Simulation summary

Compound  Case  Theory  Remark  Result
amorphous oxide of In and Ga in the atomic ratio 1:1  O atom (neighbours Ga at 2.09 Å (which has 5 O), In at 2.13 Å (5 O), In at 2.25 Å (5 O), In at 2.51 Å (6 O)), quenched sample no. 8, free of defects, convolved with a 1 eV broadening function, energies calibrated on the observed peak of ZnO  r2SCAN with half a core hole  such values missed their lab check; a learned potential made the glass  O K-edge absorption onset at a cross section of 0.25 Mb 531.17 eV; absorption-weighted mean photon energy ⟨E⟩ at the O K edge from 528 to 548 eV 538.20 eV; photon energy hν of the single maximum in the O K-edge photoabsorption cross-section 535.5 eV
amorphous oxide of In and Ga in the atomic ratio 2:1  O atom (of a hydroxyl; neighbours Ga at 1.93 Å (which has 5 O), In at 2.21 Å (6 O), Ga at 2.34 Å (5 O); H at 0.983 Å; 0.98 Å from the defect) at interstitial H (charge +1; as a hydroxyl; nearest metals Ga at 2.4 Å, In at 2.6 Å, Ga at 2.8 Å, Ga at 2.9 Å and In at 3.0 Å), spectral broadening 1 eV, measured ZnO peak used as the energy calibration standard  r2SCAN with half a core hole  such values missed their lab check; a learned potential made the glass  O K-edge absorption onset at a cross section of 0.25 Mb 533.81 eV; absorption-weighted mean photon energy ⟨E⟩ at the O K edge from 528 to 548 eV 540.35 eV; position of the 1st of 2 absorption peaks at the O K edge 535.8 eV; O K-edge absorption peak energy (2nd of 2 peaks) 540.4 eV
low-density amorphous structure of InGaZnO4 at 5.24 grams per cubic centimetre  O atom (neighbours Ga at 1.84 Å (which has 4 O), Ga at 1.97 Å (5 O), Zn at 2.03 Å (5 O), In at 2.64 Å (5 O); 2.25 Å from the defect) at an O vacancy (charge +2; the missing O was bonded to 1 In and 2 Ga; nearest metals Ga at 2.0 Å, In at 2.6 Å, Zn at 2.8 Å, Ga at 2.8 Å and Ga at 3.2 Å), spectral broadening 1 eV, measured ZnO peak used as the energy calibration standard  r2SCAN with half a core hole  such values missed their lab check; a learned potential made the glass; includes a lasting rearrangement of the glass  O K-edge absorption onset at a cross section of 0.25 Mb 532.31 eV; absorption-weighted mean photon energy ⟨E⟩ at the O K edge from 528 to 548 eV 539.11 eV; position of the 1st of 3 absorption peaks at the O K edge 534.2 eV; O K-edge absorption peak energy (2nd of 3 peaks) 538.1 eV; O K-edge XANES peak position (peak 3 of 3) 540.4 eV
amorphous In-Zn oxide (In:Zn = 2:1)  O atom (neighbours Zn at 1.91 Å (which has 4 O), In at 2.09 Å (6 O), In at 2.18 Å (6 O), In at 2.64 Å (5 O)), defect-free, quenched sample 6, 1 eV broadening, energy scale calibrated to ZnO's measured peak  LAK with a full core hole on r2SCAN geometries  such values missed their lab check; a learned potential made the glass  O K-edge absorption onset at a cross section of 0.25 Mb 531.70 eV; absorption-weighted mean photon energy ⟨E⟩ at the O K edge from 528 to 548 eV 538.00 eV; position of the 1st of 3 absorption peaks at the O K edge 534.5 eV; O K-edge absorption peak energy (2nd of 3 peaks) 535.9 eV; O K-edge XANES peak position (peak 3 of 3) 539.4 eV
amorphous InGaZnO_x (In/Ga/Zn molar ratio 2/1/2)  O atom (neighbours Ga at 1.89 Å (which has 5 O), Ga at 1.92 Å (5 O), In at 2.17 Å (5 O)), quenched sample no. 6, free of defects, convolved with a 1 eV broadening function, energies calibrated on the observed peak of ZnO  LAK with a full core hole on r2SCAN geometries  such values missed their lab check; a learned potential made the glass  O K-edge absorption onset at a cross section of 0.25 Mb 531.74 eV; absorption-weighted mean photon energy ⟨E⟩ at the O K edge from 528 to 548 eV 538.73 eV; position of the 1st of 3 absorption peaks at the O K edge 534.3 eV; O K-edge absorption peak energy (2nd of 3 peaks) 539.7 eV; O K-edge XANES peak position (peak 3 of 3) 546.5 eV
amorphous oxide of In and Ga in the atomic ratio 1:2  O atom (of a hydroxyl; neighbours Ga at 1.87 Å (which has 4 O), Ga at 1.96 Å (6 O); H at 0.976 Å; 0.98 Å from the defect) at interstitial H (charge +1; as a hydroxyl; nearest metals Ga at 2.4 Å, Ga at 2.5 Å, In at 3.0 Å, Ga at 3.2 Å and Ga at 3.3 Å), spectral broadening 1 eV, measured ZnO peak used as the energy calibration standard  r2SCAN with a full core hole  such values missed their lab check; a learned potential made the glass; includes a lasting rearrangement of the glass  O K-edge absorption onset at a cross section of 0.25 Mb 534.27 eV; absorption-weighted mean photon energy ⟨E⟩ at the O K edge from 528 to 548 eV 539.63 eV; photon energy hν of the single maximum in the O K-edge photoabsorption cross-section 537.6 eV
amorphous Ga-Zn oxide (Ga:Zn = 2:1)  O atom (neighbours Ga at 1.81 Å (which has 4 O), Ga at 1.84 Å (5 O), Zn at 2.06 Å (4 O)), defect-free, quenched sample 8, 1 eV broadening, energy scale calibrated to ZnO's measured peak  r2SCAN with half a core hole  such values missed their lab check; a learned potential made the glass  O K-edge absorption onset at a cross section of 0.25 Mb 532.74 eV; absorption-weighted mean photon energy ⟨E⟩ at the O K edge from 528 to 548 eV 539.23 eV; photon energy hν of the single maximum in the O K-edge photoabsorption cross-section 536.6 eV
amorphous In-Ga-Zn oxide (In:Ga:Zn = 3:1:1)  O atom (neighbours Ga at 1.90 Å (which has 4 O), In at 2.09 Å (5 O), In at 2.22 Å (6 O), In at 2.43 Å (6 O); 2.0 Å from the defect) at an O vacancy (charge +2; the missing O was bonded to 2 In and 1 Ga; nearest metals Ga at 1.7 Å, In at 2.1 Å, In at 2.3 Å, In at 3.2 Å and Ga at 3.3 Å), 1 eV broadening, energy scale calibrated to ZnO's measured peak  LAK with a full core hole on r2SCAN geometries  such values missed their lab check; a learned potential made the glass  O K-edge absorption onset at a cross section of 0.25 Mb 532.01 eV; absorption-weighted mean photon energy ⟨E⟩ at the O K edge from 528 to 548 eV 538.25 eV; position of the 1st of 2 absorption peaks at the O K edge 534.3 eV; O K-edge absorption peak energy (2nd of 2 peaks) 538.9 eV